| formula | symmetry | theory | remark | DOS near EF (about ±0.4 eV) [states/eV per atom] |
|---|---|---|---|---|
| trigonal Nb₂SSe₃ | P3m1 | r2SCAN+rVV10 | doubtful | 0.684 |